First-principles data

At the HSE06 (relaxed in HSE06) level, V_O in amorphous In-Zn-O (In:Zn = 1:5 at. ratio) (remark: a learned potential made the glass; not checked against measurements) shows a SD across samples of the long-range migration barrier (from the deepest site), charge +2 of 0.25 eV.
At the DFT-HSE06 level, V_O in a-In-Ga-Zn-O (In:Ga:Zn = 2:1:3) (remark: a learned potential made the glass; not checked against measurements) shows a SD across samples of the long-range migration barrier (from the deepest site), charge +2 of 0.26 eV.